Computed values

Crystal & Space group & Case & Functional & Remark & Result \\
\hline
unimolecular decomposition of CHF$_2$CF$_2$CHF$_2$(g) to CHF$_2$CF$_2$CHF(g) and F(g) & - & parent molecule: 1,1,2,2,3,3-hexafluoropropane & r2SCAN-D4//ωB97X-D3(BJ) & not checked against measurements & energy required to break the bond at T = 0 K 4.83 eV \\
nonpolar orthorhombic Pbcn polymorph of Hf$_{0.5}$Zr$_{0.5}$O$_2$ at an C cation fraction of 6.25% & - & zero pressure, one Hf$_{15}$Zr$_{15}$C$_2$O$_{64}$ SQS & r2SCAN+rVV10 & - & average volume per cation 36.54 Å³ \\
an isolated pair of neutral Fe atoms & - & lowest electronic state found & scalar-relativistic r2SCAN & - & energy of the HOMO with the atoms 0.25 Å apart -5.05 eV; energy of the HOMO with the atoms 0.3 Å apart -4.78 eV; energy of the HOMO with the atoms 0.35 Å apart -2.58 eV; energy of the HOMO with the atoms 0.4 Å apart -5.13 eV; energy of the HOMO with the atoms 0.45 Å apart -5.59 eV; energy of the HOMO with the atoms 0.5 Å apart -5.24 eV \\
bare copper(111) & - & reaction CH3S* + H2O → MeSH + OH* at a full inhibitor layer of methanethiol (bound by MeSH → CH3S* + ½ H2; 6.1 per nm²), 1.48 nm² supercell & RPBE//r2SCAN+rVV10 & r2SCAN+rVV10 missed its lab check on layers' densities and losses & final-state energy with products adsorbed, relative to reactants at infinite separation 1.48 eV; reaction energy from the separated reactants to the separated products 0.59 eV; byproduct desorption energy, E$_{des}$ -0.88 eV \\
surface-bound Al(CH$_3$)$_2$ on aluminum-terminated θ-CuAl$_2$(001) & - & - & rev-vdW-DF2 & this method missed its lab check & reaction energy of formation from solid aluminum, gaseous CH$_4$ and gaseous H$_2$ 0.77 eV \\
the gas-phase reaction Rh(EtCp)(chd) → Rh(cyclo[CH2CHCHCHCHCH]) + EtCpH & - & EtCpH: 1-ethylcyclopentadiene, chd: 1,3-cyclohexadiene & CCSD(T)//PBE0-D3(BJ) & not checked against measurements; a ground state's spin is unsure & molar reaction enthalpy at 298 K 369.0 kJ mol⁻¹ \\
gaseous WCl2(OH)⁺ & - & triplet, cation of: dichloro(hydroxo)tungsten & ωB97X-D3(BJ) & a ground state's spin is unsure & Hirshfeld charge of the tungsten atom 0.83 e; per-atom Cl Hirshfeld charge 0.04 e; Hirshfeld (stockholder) charge of coordinated OH 0.09 e; unpaired spin population on tungsten from Hirshfeld analysis 1.79; integrated spin density on each Cl atom (Hirshfeld partitioning) 0.10; Hirshfeld spin density on the hydroxide ligand -0.01 \\
gaseous methoxo(methyl)bis(methylcyclopentadienyl)zirconium (Zr(MeCp)2Me(OMe)) & - & C atom (bonded to 3 H and C; one of 2 alike), isolated molecule & r2SCAN+rVV10 & - & carbon–hydrogen bond length 1.09 Å; bonded C–C distance 1.49 Å \\
O substituting for one Si atom in the top layer of Si/Ti-terminated Ti$_5$Si$_3$(0001) & - & - & rev-vdW-DF2 & metastable, as the impurity lies lower away from the site & height of the oxygen atom over the uppermost atoms of the pristine surface -0.48 Å; off-site displacement of O 0.78 Å; shortest d(O–Ti) 2.03 Å; Bader net atomic charge Q(O) -1.33 e; maximal displacement magnitude among host atoms 0.55 Å \\
the reaction CHNH* → CNH* + H* on Si-terminated NiSi2(111) & - & - & optB88-vdW//rev-vdW-DF2 & the same calculation in rev-vdW-DF2 missed its lab check & activation barrier relative to the adsorbed reactant 1.10 eV \\
gaseous GeMe2Cl & - & name: chlorodimethylgermanium & ωB97X-D3(BJ) & - & Hirshfeld charge of the germanium atom 0.32 e; net charge on each methyl ligand from Hirshfeld population analysis -0.06 e; Hirshfeld charge of the chlorine atom -0.20 e; unpaired spin population on germanium from Hirshfeld analysis 0.69; Hirshfeld N$_α$ − N$_β$ for each methyl ligand 0.11; unpaired spin population on chlorine from Hirshfeld analysis 0.09 \\
polar orthorhombic (Pca21) HfO2 with V on 12.5% of the cation sites and N on 6.25% of the anion sites & - & stress-free, one quasi-random Hf28V4O60N4 cell, uniform polarization reversal through the tetragonal structure & r2SCAN+rVV10 & the tetragonal structure is distorted & volume per cation site (TS) 33.25 Å³; calculated VBM–CBM gap (at the transition state) 2.18 eV \\
gas-phase dissociation Rh(EtCp)(CO) → Rh(EtCp) + CO & - & - & B2GP-PLYP-D3(BJ)//ωB97X-D3(BJ) & not checked against measurements; a ground state's spin is unsure & energy required to break the bond at T = 0 K 2.42 eV \\
interstitial H near the interface of amorphous HfO2 on monolayer MoS2 & - & 5.9 Å into the amorphous HfO2 from interface 2, bonded to 1 O at charge +1, bonded to 2 Hf at charge -1, Fermi level at the VBM of monolayer MoS2, against H2 molecules & r2SCAN+rVV10 & one site in one model; not checked against measurements & ΔH$_f$ (q = -1) 3.47 eV \\
gas-phase Cl atom loss from BeCl⁺ to form Be⁺ & - & - & ωB97M-V//ωB97X-D3(BJ) & not checked against measurements & dissociation energy at 0 K 4.38 eV \\
beta-Ga2O3 & C2/m & F on O's site next to a vacancy of Ga, in its lowest form at each charge & DD-r2SCAN & the supercell may bias an open shell's anisotropy; not checked against measurements & formation energy sensitivity to equibiaxial tensile strain in the (001) plane for the defect with charge 0, ∂E$_{form}$/∂ε 87 meV/%; dE_f/dε (uniaxial stress ∥ [100], tensile ε > 0, q = 0) -30 meV/% \\